First-principles data

We ran RPBE on a 4-atom Pt cluster on θ-TaN(0001), with a full layer of NH in the places of the next N (unreacted with the surface) (remark: the same calculation in r2SCAN+rVV10 missed its lab check; a lower flat form between the capping groups may have been missed; another search's cluster is lower in this method; a larger cell may hold a lower, longer shape; rests on an intact structure that is metastable against reacting with the surface; an idealized termination) and found that its heaped or upright form energy, taken relative to the flat-lying form is -0.08 eV.

We ran r2SCAN on the N-Ti pair (Nᵢ–Ti_Hf) in monoclinic hafnium dioxide (space group P2₁/c, #14) (total magnetization (μB): 0 for q = +1, 1 for q = 0, metastable minimum for q = +1) (remark: one charge is never the lowest (negative U); the host also self-traps holes; such barriers missed their lab check, and real ones can be far lower) and found that its classical thermal barrier for hole capture from the 1D configuration-coordinate model, starting charge state 0 is 0.00 eV and its Marcus hole-capture barrier, q = 0 is 0.00 eV.

When interstitial Si near the interface of SiO2 on Si3N4 (2.3 Å into the amorphous Si3N4 from interface 1, bonded to 2 N at charge +2, bonded to 1 N + 3 Si at charge -2) is calculated with HSE06 (remark: one site in one model; the glass itself may hold the carrier; its rebonding leaves an atom further out short of a bond; not converged with the cell's size; this method missed its lab check), the Franck–Condon (vertical) transition level from charge +2 to +1, above E_v of a-Si₃N₄ is 2.11 eV, the reorganization energy in the final charge state, q = +2 → +1 is 1.26 eV, the Franck–Condon (vertical) transition level from charge +1 to +2, above E_v of a-Si₃N₄ is -0.43 eV, the reorganization energy in the final charge state, q = +1 → +2 is 1.28 eV and the total mass-weighted displacement, +2/+1 is 3.0 amu^½ Å.

We ran r²SCAN+rVV10 on a shorted capacitor of polar (Pca21) Hf0.5Zr0.5O2 (111) between Ru(0001) electrodes (6 cation planes thick, ordered alloy, hcp Ru strained to fit the film, abrupt single-domain model, polarization counted from cubic fluorite, polarized from bottom to top, with one added O atom just under cation plane 6 from the bottom (by its place in the cubic fluorite), one per 45 Å², neutral cell) (remark: not checked against measurements; the added atom left the layer that it was put in) and found that its ΔE_f(added O), O₂ reference at 0 K, uncorrected is -3.34 eV, its Bader electron transfer from the defect to the bottom electrode atoms is -0.04, its number of electrons donated by the defect to the top electrode's own atoms (Bader analysis) is -0.82 and its Bader charge of the added O is -1.16 e.

We ran r²SCAN+rVV10 on a free-standing (101) slab of polar orthorhombic (Pca21) ZrO₂ with 8 cation layers ([001] polar axis, adsorbate-free, equilibrium in-plane lattice, areas and face polarity taken before relaxation) (remark: not checked against measurements; the film left that phase as it relaxed, and what it became depends on the search) and found that its cation layer 5 effective coordination number (layers numbered from the +P face) is 6.8.

We ran PBEsol on r²SCAN geometries on Re impurity in Ni₂Si (dinickel silicide) (space group Pnma, #62) (chemical potentials bounded by the elemental phases or spontaneous vacancy formation, competing compounds not considered) (remark: not checked against measurements; this route is in doubt) and found that its Q_int (equilibrium, Ni-rich, from the most stable site) is 5.03 eV and its Q_int (equilibrium, Si-rich, from the most stable site) is 5.97 eV.

We ran r2SCAN on the vacancy-C pair (VO–CO) in sapphire (aluminium oxide) (total magnetic moment 0 μB for q = 0 and 1 μB for q = -1) (remark: a lower electronic state was found; such barriers missed their lab check, and real ones can be far lower) and found that its classical barrier for electron capture at charge state 0 (configuration-coordinate diagram) is 0.49 eV, its E_b (Marcus), electron capture, q = 0 is 0.51 eV and its Marcus hole-capture barrier, q = -1 is 1.40 eV.

We ran HSE06-D3(BJ)//r²SCAN+rVV10 on the etch step (*O)GeCl4 → the surface without it + GeCl4(g) (GeCl4 leaving; once the site has reacted with 4 HCl) on bare rutile GeO2(110) (1.07 nm² cell) (remark: sensitive to the slab's thickness) and found that its theoretical pre-reaction bandgap of the thin slab with surface states is 2.61 eV, its position of the slab's highest filled level prior to reaction, with the vacuum level set to zero is -8.46 eV, its lowest unoccupied level of the slab relative to the vacuum level before reaction is -5.85 eV, its theoretical HOMO–LUMO gap of the thin slab after the step (including surface states, any gaseous product removed) is 3.54 eV, its slab HOMO energy vs. vacuum after reaction, with any gas-phase product removed is -8.12 eV and its vacuum-aligned lowest unoccupied level of the product slab, free of gaseous products is -4.58 eV.

We ran HSE06 on an As dangling bond (backed by two Ga and one Al) with S in place of the As near the interface of Al2O3 on As-terminated GaAs(001) (interface 2: GaAs(001)/Al₂O₃, lower GaAs face, As termination, 1.0 Å into GaAs) (remark: one site in one model) and found that its net spin magnetic moment in charge state 0 is 0.00 μB, its nearest-neighbor distance of the S atom, to Ga, charge state 0 is 2.279 Å and its net atomic charge on the S atom from IAO population analysis, charge state 0 is -0.37 e.

We ran HSE06-D3(BJ) on r²SCAN+rVV10 geometries on the 2D heterojunction of monolayer PtSe₂ and polar α-In₂Se₃-structured monolayer Al₂Se₃ (1×1/1×1 stacking, polar layer strained to match, polarization pointing toward PtSe₂ on its tetrahedral side) (remark: not checked against measurements) and found that its step in the planar-averaged electrostatic potential, upper vacuum minus lower is 1.879 V.

We ran LAK on r²SCAN geometries on an O atom (bonded to 3 Ga; 2.97 Å from the defect) at an O vacancy (charge +2; the missing O was bonded to 1 In, 2 Ga and 1 Zn; nearest metals Zn at 2.2 Å, Ga at 2.3 Å, Ga at 2.3 Å, In at 2.5 Å and Ga at 3.3 Å) in amorphous oxide with a metal composition of In:Ga:Zn = 2:3:1 (remark: such values missed their lab check; a learned potential made the glass; includes a lasting rearrangement of the glass) and found that its ¹⁷O QCC (C_Q) is 6.07 MHz.

When the gas-phase protolysis WOClI3 + HI → WOI4 + HCl is calculated with PW6B95-D3(BJ)//ωB97X-D3(BJ) (remark: the same calculation in ωB97M-V missed its lab check on activation energies), the enthalpy of activation at 298 K (singlet pathway, from separated reactants) is 30.1 kJ/mol.

We ran r²SCAN+rVV10 on the (10-10) surface of wurtzite (P63mc) GaN (Δμ_H2O = -1.5 eV relative to a free H2O molecule at 0 K, lowest-energy termination found) (remark: this method missed its lab check) and found that its surface energy per unit area is 1.03 J/m2.

We ran G0W0 from r²SCAN + r²SCAN relaxation energies on interstitial F in HfZrO4 (space group P-1) (an ordered alloy) (remark: a lower state may be missing; a charge may not be stable; the host's gap may be too narrow; the carriers probably lie mostly on the host's atoms; the guest may have taken a host atom's site; not converged with the cell's size; not checked against measurements) and found that its E(+3/+2) - E_VBM is 0.76 eV.

We ran r²SCAN+rVV10//rev-vdW-DF2 on SiHCl2 adsorbed on Ru/Si-terminated CsCl-type RuSi(110) precovered with 3.1 PF3 per nm² (periodic surface cell of 0.97 square nanometres) (remark: the same calculation in rev-vdW-DF2 missed its lab check on clean surfaces) and found that its energy of formation from HCl(g), SiH₄(g) and H₂(g) is -2.96 eV and its change in adsorbate binding energy from the clean surface (positive = weakened, negative = strengthened) is 0.32 eV.

When the aqueous-phase reaction of OH⁻ with Si(SiH₃)F₂-SiH₃ (Si cluster model) that breaks the Si-Si bond (2 additional explicit water molecules, 1 M etchant, associative pathway, not the lowest path found) is calculated with ωB97M-V/C-PCM//B3LYP-D4 (remark: this method missed its lab check; rough, as a constrained structure stands in for a saddle), the ΔG‡ at 25 °C (maximum rise in G from the reactants or any prior minimum) is 40.5 kJ/mol.